Computed values

hybrid DFT (HSE06) run on Cd2In3MnS8 in R-3m, at the lattice parameters of Mg2In3MnS8 finished: largest single-site spin moment (m_max) = 4.138 μB
DFT (PBEsol) run on HfWO4 in P-421m finished: volume per atom = 11.8 Å^3/atom